adlayer of Cp on Si-terminated tetragonal MoSi2(112), surface cell area 1.65 nm² | rev-vdW-DF2 | φ (coverage 2.4 nm⁻²): 4.28 eV | mean Bader charge per adsorbate at 2.4 per nm²: -1.11 e | φ (coverage 3.0 nm⁻²): 4.54 eV | mean Bader charge per adsorbate at 3.0 per nm²: -0.60 e | φ (coverage 3.6 nm⁻²): 4.54 eV | mean Bader charge per adsorbate at 3.6 per nm²: -0.60 e
one Na atom on free-standing pristine monolayer 1H-NbS2, where it lands, in a periodic sheet of 48 atoms | rev-vdW-DF2 | work function on the adatom side of the sheet: 5.09 eV
an adlayer of atomic H on Co/Si-terminated CoSi(100), 1.17 nm² cell | rev-vdW-DF2 (remark: lies above a mixture of thinner and denser layers in rev-vdW-DF2) | φ (coverage 2.6 nm⁻²): 4.93 eV | mean Bader charge per adsorbate at 2.6 per nm²: -0.43 e | φ (coverage 5.1 nm⁻²): 5.00 eV | mean Bader charge per adsorbate at 5.1 per nm²: -0.37 e
cubic NiSi2 [#225], suspended (111)-oriented film, 4.97 nm in thickness,, 48 atomic layers thick, Si surface and Ni subsurface layers on each side, 0.78 Å apart before relaxation | r²SCAN (remark: this method missed its lab check on elements' work functions) | Φ: 4.59 eV
Br adatom layer on the (111) face of molybdenum, surface cell area 1.2 nm² | rev-vdW-DF2 | φ (coverage 10.0 nm⁻²): 5.34 eV | mean Bader charge per adsorbate at 10.0 per nm²: -0.43 e
an adlayer of CHC on Co/Si-terminated CoSi2(110), 1.21 nm² cell | rev-vdW-DF2 (remark: the surface itself rearranges; at best metastable in rev-vdW-DF2) | φ (coverage 9.9 nm⁻²): 3.59 eV | mean Bader charge per adsorbate at 9.9 per nm²: -1.21 e
Al adatom layer on the (111) face of rhodium, surface cell area 1.01 nm² | rev-vdW-DF2 | φ (coverage 1.0 nm⁻²): 5.01 eV | mean Bader charge per adsorbate at 1.0 per nm²: 1.19 e | φ (coverage 7.9 nm⁻²): 4.42 eV | mean Bader charge per adsorbate at 7.9 per nm²: 1.07 e | φ (coverage 9.9 nm⁻²): 4.54 eV | mean Bader charge per adsorbate at 9.9 per nm²: 1.01 e
pseudomorphic Rh film on the bare TiC(100) surface, 2-monolayer film | r2SCAN+rVV10 | electron work function: 4.60 eV | shortest interfacial bond length to substrate C: 1.99 angstrom | net Bader charge per atom of the first layer: -0.10 e | top-layer spin magnetic moment per atom (Hirshfeld, absolute value): 1.49 μB | d-band centre of the outermost atomic layer, referenced to the Fermi energy: -1.79 eV
adlayer of atomic Mo on Mo/N-terminated β-Mo2N(001), surface cell area 1.08 nm² | rev-vdW-DF2 | φ (coverage 0.9 nm⁻²): 3.90 eV | mean Bader charge per adsorbate at 0.9 per nm²: -0.07 e
initially bare Al(111), after adsorbing 3.6 F per nm², 0.83 nm² cell | RPBE//r2SCAN+rVV10 (remark: a rebuilt layer, which a real surface needn't reach; r2SCAN+rVV10 missed its lab check on level shifts) | electron work function: 4.76 eV | modification-induced work function change, ΔΦ: 0.74 eV
palladium (110) surface, bare before adsorption, with 7.0 × 10¹⁴ Cl atoms/cm² adsorbed, 0.86 nm² surface cell | r2SCAN+rVV10 (remark: its electronic state is in doubt; r2SCAN+rVV10's magnetism here may be an artefact; this method missed its lab check on level shifts) | electron work function: 6.05 eV | modification-induced work function change, ΔΦ: 1.30 eV
cubic Cu [#225], suspended (111)-oriented film, 1.24 nm in thickness,, 6 ML thick | r²SCAN (remark: this method missed its lab check on elements' work functions) | Φ: 4.83 eV
an adlayer of CH3CH(CH3)O on Al-terminated γ-TiAl(110), 1.37 nm² cell | rev-vdW-DF2 | φ (coverage 0.7 nm⁻²): 3.81 eV | mean Bader charge per adsorbate at 0.7 per nm²: -0.98 e | φ (coverage 1.5 nm⁻²): 3.47 eV | mean Bader charge per adsorbate at 1.5 per nm²: -0.99 e | φ (coverage 2.2 nm⁻²): 3.28 eV | mean Bader charge per adsorbate at 2.2 per nm²: -0.98 e
H adatom layer on the (211) face of iridium, surface cell area 1.09 nm² | rev-vdW-DF2 | φ (coverage 23.8 nm⁻²): 5.04 eV | mean Bader charge per adsorbate at 23.8 per nm²: -0.06 e
C adatom layer on the (10-11) face of ruthenium, surface cell area 0.93 nm² | rev-vdW-DF2 (remark: the surface itself rearranges) | φ (coverage 11.9 nm⁻²): 5.74 eV | mean Bader charge per adsorbate at 11.9 per nm²: -0.63 e | φ (coverage 13.0 nm⁻²): 5.55 eV | mean Bader charge per adsorbate at 13.0 per nm²: -0.64 e | φ (coverage 15.1 nm⁻²): 5.78 eV | mean Bader charge per adsorbate at 15.1 per nm²: -0.64 e
bare W(110), inhibitor layer of ethanethiol (bound by EtSH → C2H5S* + ½ H2), 1.48 nm² cell, 0.7 molecules per nm² | r2SCAN+rVV10 | workfunction: 4.30 eV